Simulation summary

We ran DD-PBE0 on HSE06 geometries on Sr_Ga in gallium nitride (charge +1, spin 1, about Cs symmetry, nucleus: Ga with 4 N at 1.91 to 1.99 Å, 1.99 Å from the atom with the most spin, mean of 2 alike) (remark: the isotropic part lacks core polarization) and found that its isotropic hyperfine parameter a(⁶⁹Ga) is -35.0 MHz and its axial hyperfine coupling constant b of ⁶⁹Ga (with A∥ = a + 2b) is -1.08 MHz. We ran r2SCAN on HSE06 geometries on Se_O in beta-gallium oxide (charge +1, spin 1/2, on the O site with 3 Ga at a mean 1.91 Å, about C1 symmetry, nucleus: Ga with 5 O at 1.91 to 2.07 Å and 1 Se at 2.51 Å, 2.51 Å from the atom with the most spin) (remark: this charge is never the stable one; the isotropic part lacks core polarization; in a test radical the isotropic part was over 25% off the all-electron value) and found that its isotropic hyperfine parameter a(⁶⁹Ga) is 23.7 MHz and its axial hyperfine coupling constant b of ⁶⁹Ga (with A∥ = a + 2b) is 10.8 MHz.